Computed values

When Zn5C2Te (P-62m) (-1% biaxial strain in the (0001) plane) is calculated with BLYP+D3, the calculated smallest direct gap is 0.750 eV.

When Zr$_{2}$W$_{2}$C$_{3}$ (R3m, No. 160) (under biaxial strain of +1% in the (0001) plane) is calculated with PET-OMat-S (machine-learned potential), the V/N is 13.0 Å3/atom.

When Ba$_{3}$Al$_{2}$TiO$_{8}$ (Cm, No. 8) (under biaxial strain of +0.5% in the (001) plane) is calculated with MACE-MPA-0 (machine-learned potential), the V/N is 15.7 Å3/atom.

We ran DFT (r2SCAN) on Sb2O3 (Fdd2) (remark: doubtful) and found that its m$_{e}$* is 1.12 m0.